First-principles data

## tetragonal Ba2InO3Br(100) slab (P4/nmm), t_film = 10.6 Å
DFT (PBEsol) results
γ_surf: 0.68 J m-2

## orthorhombic TaRuSi (Pnma)
r2SCAN meta-GGA results
mean atomic volume: 14.6 A^3/atom

## orthorhombic Cd5ZnSe5Te (Pmm2), neutral vacancy on the Se sublattice (VSe) (site 4 of 5), 24-site supercell, all Δμ = 0 relative to the elemental phases
r2SCAN meta-GGA results
ΔEf: 2.96 eV

## orthorhombic TiGeO4 (Pmmm), Ga-for-Ti substitution (GaTi) (site 1 of 2), on 1 of 8 sublattice sites
HSE06 hybrid DFT results
remark: doubtful: it includes the strain energy of another functional's geometry
substitution energy E_sub: 6.67 eV

## trigonal Ca2PbI6 (P-31m), neutral interstitial H (H_i), 27 atoms per supercell
HSE03 results
remark: doubtful
calculated largest energy gap near the Fermi level: 1.756 eV

## HgAl2S4 (I-4), Zn substituting for Al (site 2 of 2), 1 in 16
PBEsol+D3(BJ) results
remark: doubtful: it includes the strain energy of another functional's geometry
substitution energy E_sub: 2.81 eV

## LaY2ScO6 (Cm), (010) surface, 7.4 Å film
vdW-DF-C09 results
CBM depth below vacuum: 1.04 eV

## orthorhombic Si2CGe(100) slab (Fmm2), t_film = 7.0 Å
PET-OMat-S (machine-learned potential) results
γ_surf: 1.00 J m-2